DFT results

When ordered Ta₀.₃₇₅Nb₀.₆₂₅N in P6̄m2 is calculated with BEEF-vdW, the mean density of states in a window of roughly ±0.4 eV centred on EF is 0.202 states/eV per atom.
We ran DFT-r2SCAN on Ca₂InBi₅ in I4/mmm and found that its unit-cell parameter a is 7.155 Å and its unit-cell edge length c is 9.403 Å.
We ran DFT-HSE06 on the (100) surface of KLi2F3 in I4/mmm (3.8 Å film) and found that its calculated band gap is 7.67 eV.
When La5Lu3Si8O28 in P1 is calculated with SevenNet-0 (machine-learned potential), the bulk modulus B0 is 124 GPa.
We ran DFT-PBEsol on a (110)-oriented surface of NbRu₂Fe in P4/mmm (4.4 Å film) and found that its mean density of states in a window of roughly ±0.2 eV centred on EF is 1.208 states/eV per atom, its spin polarization around the Fermi energy is 3.79 % and its largest atomic spin magnetic moment is 2.902 μB.
We ran DFT-PBEsol on HfWO₄ in Cmmm and found that its volume per atom is 11.9 Å³ per atom.
We ran rev-vdW-DF2 on IrCo₂Al₄ in R3̄m (remark: doubtful: it includes the strain energy of another functional's geometry) and found that its formation enthalpy is -0.61 eV per atom.
When a neutral W vacancy (site 2 of 3) in HfW3N2 in P4mm (24-atom cell) is calculated with HSEsol, the mean density of states in a window of roughly ±0.4 eV centred on EF is 0.320 states/eV per atom.
When Na₃H₂I in Immm is calculated with DFT-PBEsol, the formation enthalpy is -0.60 eV per atom.
We ran DFT-HSE06 on the (100) surface of Ti3MoC4 in I4/mmm (10.7 Å film) and found that its mean density of states in a window of roughly ±0.2 eV centred on EF is 0.217 states/eV per atom.
When the (100) surface of InGa3Al2N6 in C2 (14.4 Å film) is calculated with DFT-r2SCAN, the electron affinity (EA) is 3.96 eV.
We ran DFT-HSE06 on neutral Zr on the Hf site in Hf₂ZrTiO₈ in C2/m (36-atom cell) and found that its calculated largest spacing between adjacent energy levels near the Fermi level is 4.165 eV and its calculated HOMO-LUMO energy gap ΔEHL is 4.165 eV.
When a (001)-oriented surface of Zr₆N₂O in Pnnm (14.6 Å film) is calculated with HISS, the calculated band gap is 0.00 eV.
We ran DFT-PBEsol on a (001)-oriented surface of Cd₃O₂Cl₂ in P2₁/c (14.9 Å film) and found that its γ_surf is 0.63 J/m2.
We ran DFT (LDA) on Hf replacing Zr in Zr₄RhCo in I422 (1 in 16) (remark: doubtful: it includes the strain energy of another functional's geometry) and found that its substitutional energy is -0.02 eV.
When Ru replacing Fe (site 1 of 4) in Fe₉CoPt₂ in P4/mmm (1 in 18) is calculated with DFT-PBEsol, the unit-cell parameter a is 3.977 Å, the unit-cell edge length c is 9.224 Å, the average bond length at the dopant site (14 nearest neighbors) is 2.683 Å and the ΔV/V (per-atom volumes) is 0.964 %.
We ran r2SCAN+D3(BJ) on As replacing Se (site 4 of 4) in In₃Ga₅Te₄Se₄ in Pm (1 in 8) and found that its substitutional energy is 1.39 eV.
We ran rVV10 on As replacing Te (next to 3 Ti) in TiPtTe₄ in P3̄m1 (1 in 16) and found that its substitutional energy is 0.47 eV.
When Li replacing Pd in Sr₂PdSn₃ in Fmmm (1 in 4) is calculated with DFT (LDA), the substitutional energy is 0.30 eV.
When La replacing Sc (next to 10 Cu and 8 Ni) in Sc₂Ni₅Cu₅ in Pmmm (1 in 4) is calculated with DFT-PBEsol, the mean density of states in a window of roughly ±0.4 eV centred on EF is 0.688 states/eV per atom.
We ran DFT-PBEsol on a (112̄0)-oriented surface of Sr₂Zn₂GeSn in P6̄m2 (6.7 Å film) and found that its γ_surf is 0.96 J/m2.
When neutral In on the Ga site (site 3 of 5) in ordered In₀.₁₂₅Ga₀.₈₇₅Sb in Pmm2 (32-atom cell, from the pure elements) is calculated with DFT-PBEsol, the formation energy E_f is 0.17 eV.
We ran DFT (LDA) on Mg₅In in Amm2 (remark: doubtful: it includes the strain energy of another functional's geometry) and found that its formation enthalpy is -0.05 eV per atom.
We ran HISS on Ta₃W₂N₅ in Amm2 and found that its mean density of states in a window of roughly ±0.4 eV centred on EF is 0.283 states/eV per atom.